Calculated properties

When the Ga(Al)–Cu(i) complex in sapphire (alumina) (charge +2, spin 1/2, about C1 symmetry, nucleus: O with 1 Cu at 1.91 Å and 4 Al at 1.91 to 2.09 Å, 1.91 Å from the atom with the most spin) is calculated with PBEsol on HSE06 geometries, the ¹⁷O Fermi contact term is -32.5 MHz, the ¹⁷O anisotropic hfi parameter (A∥ − a)/2 is -19.8 MHz, the ¹⁷O NQCC is 2.70 MHz and the N↑ − N↓ in the atom's Voronoi cell is 0.113 electrons. We ran r2SCAN on HSE06 geometries on the Ti(Hf)–O(i) complex in m-hafnium oxide (charge -1, spin 1/2, about C1 symmetry, nucleus: O with 2 O at 2.03 to 2.30 Å and 3 Hf at 2.12 to 2.32 Å, part of the defect and with the most spin) (remark: this charge is never the stable one; in a test radical the isotropic part was over 25% off the all-electron value) and found that its ¹⁷O Fermi contact term is -88.3 MHz and its ¹⁷O anisotropic hfi parameter (A∥ − a)/2 is -92.2 MHz. When the Hf(Zr)–Mg(Zr) complex in monoclinic zirconia (space group P21/c) (charge -1, spin 1/2, about C1 symmetry, nucleus: O with 3 Zr at 2.03 to 2.18 Å, 2.87 Å from the atom with the most spin) is calculated with DD-PBE0 on HSE06 geometries (remark: this charge is never the stable one), the ¹⁷O Fermi contact term is -4.69 MHz, the ¹⁷O anisotropic hfi parameter (A∥ − a)/2 is -5.67 MHz, the ¹⁷O NQCC is -0.98 MHz and the N↑ − N↓ in the atom's Voronoi cell is 0.032 electrons.